Computed values

Task: estimate the r²SCAN+rVV10 result for a surface Si atom (bonded to 2 Si and Ge, and to N of the adsorbate; 0.6 Å below the adsorbate-free surface's top heavy atom) beside intact adsorbed HNMe2 on adsorbate-free (100) surface of Si<sub>0.5</sub>Ge<sub>0.5</sub> with p(2×2)-ordered tilted dimers (coverage 0.82 per nm²) (remark: one random arrangement of the alloy).
Answer: smallest bond length d(Si–Si) 2.36 angstrom, length of the longest silicon–silicon bond 2.37 angstrom, bonded Si–Ge distance 2.50 angstrom and surface–adsorbate Si–N bond length 1.95 angstrom

Q: What does r²SCAN+rVV10 give for a surface Si atom (bonded to 2 Si, and to O of the adsorbate; 0.3 Å above the adsorbate-free surface's top heavy atom) beside intact adsorbed acetic acid on clean Si(111)-(2×2) adatom–rest-atom surface (coverage 0.65 per nm²) (remark: the real surface's full reconstruction is left out; at best metastable, as a reacted form is lower; a bond of the surface opens)?
A: The smallest bond length d(Si–Si) is 2.41 angstrom, the length of the longest silicon–silicon bond is 2.43 angstrom and the surface–adsorbate Si–O bond length is 1.66 angstrom.